First-principles data

crystal; space group; system; method; remark; energy relative to the Pa-3 structure [meV/atom]
1T-nickel ditelluride; -; -; PET-OMat-S (machine-learned potential); doubtful: it includes the strain energy of another functional's geometry; -44.76
rutile HfO2; P42/mnm; started as rutile; PW91; doubtful: it includes the strain energy of another functional's geometry; -119.3
HAlO2; Pmn21; -; PET-MAD-S 1.6 (machine-learned potential); -; -148.6
CuS2; P63/mmc; -; PBE+D3(BJ); -; 299.0
magnesium fluoride; Imma; initialized in the C2/m phase; DFT-PBE; -; 27.67